| formula | case | functional | net atomic charge of scandium in the Hirshfeld scheme [e] | Hirshfeld atomic charge of the terminal H on the Sc centre [e] | Hirshfeld charge on each ethylmethylamido ligand [e] | Hirshfeld N$_α$ − N$_β$ for the Sc atom | Hirshfeld spin on the terminal H bound directly to the central Sc | Hirshfeld spin population on each ethylmethylamido ligand |
|---|---|---|---|---|---|---|---|---|
| gaseous ScH(NEtMe)2⁻ | doublet, anion of: bis(ethylmethylamido)hydridoscandium | ωB97X-D3(BJ) | 0.07 | -0.28 | -0.39 | 0.88 | 0.01 | 0.06 |